Computed values

HSE06 run on unsaturated Ge bond with Ge_2Si back-bonds near the SiO2/Si0.25Ge0.75(001) interface, Si0.25Ge0.75 being strain-free, 0.5 Å into the Si0.25Ge0.75 from interface 2, total charge 0, reaction: Ge• + HCl → Ge-Cl + H (remark: one path at one site in one model; the released atom ends up bonded, not free; an end point may not be fully relaxed; the path dips below its start; the reactants have a lower arrangement; not checked against measurements) finished: initial-state energy relative to the isolated neutral dangling bond and gas-phase HCl = 0.87 eV